Computed values

VCr$_{2}$Pd (Ama2) by SevenNet-l3i5 (machine-learned potential) => Hill shear modulus 37.20 GPa, isotropic Young's modulus in the Voigt–Reuss–Hill (VRH) scheme 105.8 GPa, maximum zone-centre phonon frequency ω$_{max}$ of the modelled cell 307.2 cm^-1, mixing energy relative to Cr$_{3}$Pd and V$_{3}$Pd in the Pm$\bar{3}$n structure -67.61 meV per atom, Poisson's ratio (Hill) 0.422, longitudinal wave velocity of the polycrystalline aggregate 5.783 km s⁻¹
Mg3Au2Zn4 (C2/m), Cd substituting for Zn (next to 2 Au, 6 Mg and 2 Zn), 1 in 16 by DFT (r2SCAN) => lattice parameter a 12.99 Å, unit-cell parameter b 4.357 Å, lattice parameter c 5.763 Å, average distance from the impurity site to the 10 nearest atoms 2.946 Å, relative change in volume per atom -1.357 %
MgCd$_{3}$O$_{4}$ (Cmmm), neutral vacancy on the magnesium sublattice, relative to the pure elements, supercell of 32 atoms by hybrid DFT (HSE06) (remark: doubtful: it includes the strain energy of another functional's geometry) => energy of formation 8.20 eV
Y$_{5}$HfP$_{6}$ (010) surface (C2/m), d$_{slab}$ = 11.7 Å by DFT-LDA (remark: doubtful: it includes the strain energy of another functional's geometry) => E$_{surf}$ 1.68 J m⁻²
CaNi$_{4}$O$_{8}$ (R$\bar{3}$m), substitutional gold on the nickel site (site 1 of 2), substitution level 1/8 by optB86b-vdW => electronic density of states near the Fermi level (within about 0.4 eV) 0.437 states/eV per atom, DOS spin polarization near E$_{F}$ 40.69 %, net spin magnetisation per cell 4.831 Bohr magnetons, highest spin magnetic moment among all atomic sites 1.355 Bohr magnetons
NaC (010) surface (Immm), d$_{slab}$ = 8.1 Å by DFT (r2SCAN) => VBM depth below vacuum 5.35 eV
W2B3 (Imm2), neutral W vacancy (8-fold site), 25-atom cell, B-rich by hybrid DFT (HSE06) (remark: doubtful: it includes the strain energy of another functional's geometry) => energy of formation 3.09 eV
TiAl3-type Pd$_{3}$In, substitutional aluminum on the indium site, substitution level 1/8 by r2SCAN+SOC (remark: doubtful: it includes the strain energy of another functional's geometry) => substitution energy -0.38 eV